Calculated properties

| Crystal | Symmetry | Method | Remark | Result |
|---|---|---|---|---|
| Al$_{2}$WO$_{6}$ | P-31m, trigonal | DFT-LDA | - | hole mass (harmonic mean over directions) 0.800 m_e |
| GaAl$_{4}$Sb$_{2}$As$_{3}$ | R3m, rhombohedral | r2SCAN meta-GGA | - | hole mass (harmonic mean over directions) 0.242 m_e |
| NaBeAs | P4/nmm | GGA-PBEsol | - | hole mass (harmonic mean over directions) 0.267 m_e; shear modulus (Hill average) 32.41 GPa; Young's modulus (Hill average) 79.41 GPa; energy relative to the P63/mmc structure -7.67 meV/atom; Poisson's ratio (Hill average) 0.225 |
| CsNaZn2Sb2 | P-3m1 | r2SCAN meta-GGA | - | hole mass (harmonic mean over directions) 0.138 m_e |
| Ba$_{2}$PdO$_{4}$ | Cmmm, orthorhombic | r2SCAN meta-GGA | - | hole mass (harmonic mean over directions) 1.183 m_e |
| HgZn3S2Se2 | Amm2 | r2SCAN meta-GGA | - | hole mass (harmonic mean over directions) 0.283 m_e |
| barium gallate | P2$_{1}$, monoclinic | r2SCAN meta-GGA | - | hole mass (harmonic mean over directions) 1.536 m_e |
| aluminum vanadate | Fd-3m, cubic | r²SCAN+D3(BJ)-ATM | - | hole mass (harmonic mean over directions) 1.419 m_e |
| CsCd$_{4}$P$_{2}$As | P4/mmm, tetragonal | SG4 | - | hole mass (harmonic mean over directions) 0.171 m_e; shear modulus (Hill average) 17.60 GPa; Young's modulus (Hill average) 44.60 GPa; elastic constant C11 80.66 GPa; elastic constant C12 16.78 GPa |
| BaSrSi$_{8}$O$_{18}$ | P312, trigonal | r2SCAN meta-GGA | - | hole mass (harmonic mean over directions) 2.026 m_e; highest zone-centre vibration of the computed cell 1179 cm⁻¹; energy of mixing from BaSi4O9 and SrSi4O9 in the P-6c2 structure 1.641 meV/atom |
| Ba$_{4}$GeS$_{5}$ | I4, tetragonal | vdW-DF-cx | - | hole mass (harmonic mean over directions) 1.371 m_e |
| SiGe$_{3}$S$_{6}$Se$_{2}$ | P1, triclinic | optB88-vdW | doubtful: it relaxed to a cell whose proportions differ from the given one's by over 8% | hole mass (harmonic mean over directions) 1.453 m_e |